Simulation summary

RuAl(110) surface carrying 9.0 F atoms per nm² on its terrace, etch step *RuF4 + *F → RuF5(g) (the Ru is an adatom, and takes F from the terrace), 1.00 nm² supercell by r²SCAN+rVV10 (remark: not checked against measurements; other bonds change too; r2SCAN+rVV10's magnetism here may be an artefact; the initial surface has a lower form; the open-shell product is less sure) => energy change of reaction through to fully separated products 5.26 eV
non-crystalline In-Ga oxide of metal composition In:Ga = 1:2, O atom (bonded to 1 In and 2 Ga; 3.79 Å from the defect) at an O vacancy with one H 3.4 Å away (charge +1; as H on metal; the missing O was bonded to 1 In and 3 Ga; the metals nearest to the vacant site are Ga at 1.8 Å, Ga at 2.0 Å, Ga at 2.2 Å, In at 2.7 Å and Ga at 3.3 Å) by DFT (r2SCAN) (remark: not checked against measurements; a learned potential made the glass; without the cell's charged background, about 0.2 eV higher per unit of positive charge; with the core hole its sign may differ) => initial-state O 1s binding energy relative to the average for oxygen in the defect-free film -0.26 eV, O 1s binding energy shift in the initial-state approximation, relative to the same atom without the defect 0.03 eV
rhombohedral Bi₂Te₃ (R-3m, no. 166), palladium-for-bismuth substitution (Pd(Bi)) by r²SCAN+rVV10 with HSE06 band edges (remark: such peaks were too low in GaN; this method missed its lab check on levels) => PL peak position for radiative hole capture by the -1 charge state 0.30 eV
corundum (Al₂O₃), yttrium–zirconium defect pair (Y(Al)–Zr(Al)), charge 0, spin 1/2, about C3 symmetry, nucleus: O with 4 Al at 1.86 to 1.99 Å, 3.39 Å from the atom with the most spin, mean of 3 alike by hybrid DFT (HSE06) => isotropic ¹⁷O hyperfine constant A_iso -2.48 MHz, electron–nuclear dipolar coupling constant T for ¹⁷O (A∥ = A_iso + 2T) -0.53 MHz, ¹⁷O C_Q 2.22 MHz, asymmetry parameter η 0.43, net spin within the atom's Voronoi cell 0.008 electrons, N_p↑ − N_p↓ in the atom's PAW sphere 0.001 electrons
CH₂OH adsorbed on CO-precovered Ru(0001) with 9.8 CO per nm², supercell area of 1.02 nm² by RPBE//rev-vdW-DF2 (remark: the same calculation in rev-vdW-DF2 missed its lab check on clean surfaces) => energy of formation from CH₄(g), H₂O(g) and H₂(g) 2.19 eV, ΔΔE_ads vs. clean surface (positive = weaker binding) 0.49 eV
pristine (110) surface of rutile SnO₂, ordered monolayer of the phosphonic acid C11H23O3P (R-PO(OH)2 → RPO3H* + H*, R = undec-10-enyl, H* on a surface anion), 2.33 molecules/nm², 1 per cell by r²SCAN+rVV10 on rev-vdW-DF2 geometries (remark: not checked against measurements; sensitive to the slab's thickness; protons moved, so the layer isn't quite the equation's product) => SAM formation energy per molecule vs the unfunctionalized surface and gas-phase precursor (negative if exothermic) -5.00 eV
clean (110) surface of tantalum, surface Ta atom (bonded to 10 Ta, and to O and C of the adsorbate; 0.1 Å above the adsorbate-free surface's top heavy atom) beside intact adsorbed acetylacetone (enol), areal coverage of 0.81 per square nanometer by r²SCAN on r²SCAN+rVV10 geometries => ground-state Bader charge of Ta 0.35 e, QTAIM charge of Ta in the presence of the core hole, including the hole's charge -0.36 e
the reaction CH3CHCH* → CH3CCH* + H* on Al-terminated D023-ZrAl3(110) by r²SCAN+rVV10//rev-vdW-DF2 (remark: the same calculation in rev-vdW-DF2 missed its lab check) => E_a from the adsorbed reactant 0.96 eV
SiHCl2 adsorbed on Co/Si-terminated CoSi(100) precovered with 0.6 iPr-dad per nm², 1.56 nm² cell, iPr-dad: 1,4-diisopropyl-1,4-diazabutadiene by rev-vdW-DF2 (remark: this method missed its lab check on clean surfaces; the clean surface's cell may differ in width) => ΔΔE_ads vs. clean surface (positive = weaker binding) -0.14 eV
zircon-type HfSiO₄, gadolinium-for-silicon substitution (Gd(Si)) by DD-RSH-CAM (remark: this method missed its lab check) => lowest stable charge state q -1 e
bare (0001) facet of β-phase Si₃N₄, band of the rock of CH3 bonded to N (mixed with the antisymmetric deformation of CH3 bonded to N; the highest in wavenumber of 3 such; one mode per cell) at the reacting site after the step SiMe3(NMe2) → SiMe3* + NMe2*, 1.5 nm² surface cell by r²SCAN+rVV10 (remark: not checked against measurements; the product may have lower forms) => absolute IR intensity A per cell (E-field perpendicular to the surface) 20 km/mol
reactant complex of the gas-phase abstraction Rh(EtCp)(CO)2 + Cl → Rh(cyclo[C(CH2CH2)CHCHCHCH])(CO)2 + HCl, spin doublet by ωB97X-D3(BJ) => entropy relative to the separated reactants at 298 K and 1 bar -121.1 J/(mol K), rhodium–chlorine interatomic distance for the additional bond joining the reactants 2.60 angstrom, Mayer bond order of the additional Rh–Cl bond between the two reactants 0.70, Hirshfeld group charge Q of the atoms originating from the first reactant 0.43 e, spin density summed over the first reactant's atoms 0.76
reaction Cu(cod)* → Cu* + cod* on Al/Cu-terminated θ-CuAl2(101), cod: 1,5-cyclooctadiene by harmonic transition-state theory on rev-vdW-DF2 (remark: this method missed its lab check on barriers; the saddle has no imaginary mode on a rigid slab; an earlier saddle may be higher) => log10 of the forward rate coefficient in s⁻¹ at 200 °C 11.3, log10 of the forward rate coefficient in s⁻¹ at 300 °C 11.5, log10 of the forward rate coefficient in s⁻¹ at 400 °C 11.7, log10 k_b (s⁻¹ per site, unit coverages) at 300 °C 11.4
aqueous [Cd(C₃H₄N₂)₂(H₂O)₄]²⁺ ion, octahedral, singlet, ligand bound by 2 ring N, protonated at ring N ×2; ligand, in any protonation state: pyrazole by ωB97M-V/SMD//B3LYP-D4 with no outer waters => lowest Wiberg bond order from Cd to the ligand's ring N 0.16, highest Wiberg bond order from Cd to the ligand's ring N 0.17, smallest WBI between Cd and a coordinated water molecule 0.08, max. WBI(Cd–OH2) 0.10
gas-phase metathesis reaction Ti(CH₃CH(CH₃)O)4 + BH₃ ⟶ TiH(CH₃CH(CH₃)O)3 + BH₂OCH(CH₃)₂ by PW6B95-D3(BJ)//ωB97X-D3(BJ) (remark: not checked against measurements) => ΔH of reaction at 298 K -8.7 kJ mol⁻¹
cyclo-CH₂CH₂CH₂CH₂CHCH adsorption structure on Ti₅Si₃(0001) with Si/Ti surface termination by rev-vdW-DF2 (remark: this method missed its lab check on binding energies; the program warned about an electronic state) => harmonic Gibbs free energy of adsorption at 10 Pa and 200 °C -0.53 eV, harmonic Gibbs free energy of adsorption at 10 Pa and 300 °C -0.25 eV, harmonic Gibbs free energy of adsorption at 10 Pa and 400 °C 0.04 eV
11.2 H/nm² adsorbed on the initially bare 4H-SiC (11-20) surface, removal of one surface atom as SiH4(g), 1.07 nm² supercell by rev-vdW-DF2//r²SCAN+rVV10 (remark: not checked against measurements; an upper bound) => ΔE_rem (minimum over sites found, any ligands supplied by the surface) 7.23 eV
a bilayer of SnSSe (Se-Sn-S from the bottom) on ZrS2 in AbC CaB stacking, sites lettered from the bottom, anions in capitals, strained to a common lattice by r²SCAN+rVV10 (remark: not checked against measurements) => total energy relative to the AbC AbC-stacked bilayer 70.90 meV per unit cell, interlayer gap Δz between the interfacial atomic planes 3.684 angstrom, potential step ΔV (upper minus lower vacuum) -188.7 mV
TiZrPb₂O₆ (R3m, no. 160), niobium-for-lead substitution (Nb(Pb)), Wyckoff 3a site, 9-fold coordinated by O, mean neighbour distance 2.77 Å by DFT (r2SCAN) => nearest-neighbour Nb–O distance, charge state 0 2.10 angstrom, Nb displacement from the ideal lattice site, charge state 0 1.14 angstrom, nearest-neighbour Nb–O distance, charge state -1 2.12 angstrom, Nb displacement from the ideal lattice site, charge state -1 1.20 angstrom
single extra Co atom in B- and P-containing silicate glass (BPSG) with 3 B and 2 P per 14 Si, q = -1 e, Fermi level in mid-gap, arithmetic mean over the global-minimum sites of the cells by DFT (r2SCAN) (remark: not checked against measurements; the glass is a bond-switching model) => incorporation energy with respect to bulk Co 3.02 eV, solution energy relative to a free cobalt atom -1.61 eV
Cl substituting for Si at the Σ9 (221)[1-10] symmetric tilt grain boundary in fluorite CoSi₂, area per solute atom of 1.27 nm² by DFT (PBEsol) (remark: not checked against measurements) => segregation energy at the most stable site, relative to a substitutional site in bulk CoSi₂ (negative = favorable segregation) -0.82 eV
surface reaction MoO₂Br₂_ads → MoOBr₂_ads + O_ads on Mo(321) with 10.8 × 10¹⁴ cm⁻² of preadsorbed H, supercell area of 1.11 nm² by r²SCAN+rVV10//rev-vdW-DF2 (remark: the same calculation in rev-vdW-DF2 missed its lab check on clean surfaces' barriers; it may split as it lands; a ligand has nearly left the adsorbed molecule; further bonds break past the saddle) => E_a from the adsorbed reactant 0.55 eV
gaseous NbO(OiPr)2, name: diisopropoxooxoniobium by ωB97M-V//ωB97X-D3(BJ) (remark: not checked against measurements) => adiabatic electron affinity E_ea 0.92 eV
elementary step SiH₃SiH₂SiH₂(ad) → SiH₂SiH₂(ad) + SiH₃(ad) on HfSi(210) terminated by Si atoms (axis order b < c < a) by r²SCAN+rVV10//rev-vdW-DF2 (remark: not checked against measurements; an adsorbate has partly split) => ΔE of reaction with adsorbates at infinite separation -0.45 eV